We ran PBEsol on HSE06 geometries on interstitial N in wurtzite GaN (P63mc) (charge +1, spin 1, about Cs symmetry, nucleus: Ga with 4 N at 1.96 Å, 2.91 Å from the atom with the most spin) (remark: the isotropic part lacks core polarization) and found that its isotropic ⁶⁹Ga hyperfine coupling a is -6.82 MHz and its axial ⁶⁹Ga hyperfine coupling b (A∥ = a + 2b) is 0.73 MHz.
When a vacant Ga site (Va_Ga) in beta-gallium sesquioxide (C2/m) (charge -1, spin 1, on the Ga site with 4 O at a mean 1.84 Å, about C2h symmetry, nucleus: Ga with 4 O at 1.82 to 1.86 Å, 4.28 Å from the atom with the most spin, mean of 2 alike) is calculated with DFT-HSE06 (remark: the isotropic part lacks core polarization), the isotropic ⁶⁹Ga hyperfine coupling a is -2.04 MHz and the axial ⁶⁹Ga hyperfine coupling b (A∥ = a + 2b) is 0.18 MHz.
When a Rh-on-Ga substitution (Rh_Ga) in InGaZnO4 (indium gallium zinc oxide) (P2/m) (Ga and Zn ordered in rows, charge +1, spin 1/2, about Cs symmetry, nucleus: Ga with 4 O at 1.88 to 1.91 Å, 3.15 Å from the atom with the most spin) is calculated with PBEsol on HSE06 geometries (remark: the isotropic part lacks core polarization), the isotropic ⁶⁹Ga hyperfine coupling a is -13.5 MHz and the axial ⁶⁹Ga hyperfine coupling b (A∥ = a + 2b) is 0.30 MHz.